Simulation summary

| Crystal | System | Theory | Remark | Result |
|---|---|---|---|---|
| diamond (carbon) | Al_C, lowest formation energy configuration for each q | hybrid DFT (HSE06) | - | transition level above the valence band top at a hydrostatic volume change of -1.5% (+1/0) 0.047 eV; transition level above the valence band top at a hydrostatic volume change of +1.5% (+1/0) 0.047 eV; transition level above the valence band top at +1% strain under uniaxial stress along [110] in the most favourable orientation (+1/0) 0.007 eV |
| zinc-blende ZnS | Ge_Zn, lowest formation energy configuration for each q | hybrid DFT (HSE06) | not checked against measurements | transition level above the valence band top at a hydrostatic volume change of -1.5% (+1/0) 1.676 eV; transition level above the valence band top at -2% biaxial strain in the (001) plane (+1/0) 1.616 eV |